Q: What does transition-state theory on HSE06-D3(BJ)//r2SCAN+rVV10 give for the etch step (*CH2)2(*O)SiF + HF(g) + NH3(g) → (*CH2)2SiF2 + *OH + NH3(g) (HF breaking the Si-O back bond, with NH3 as the proton's relay; CH2 in place of two of the site's O neighbours) on α-cristobalite SiO₂(101) surface with 4.9 single silanols/nm² (cell area 1.63 nm²) (remark: r2SCAN+rVV10 missed its lab check on barriers)?
A: The log10 of the rate constant in s⁻¹ for reaction from the adsorbed state at 25 °C is -19.2, the log10 of the rate constant in s⁻¹ for reaction from the adsorbed state at 250 °C is -6.5 and the log10 of the rate constant in s⁻¹ for reaction from the adsorbed state at 600 °C is 0.2.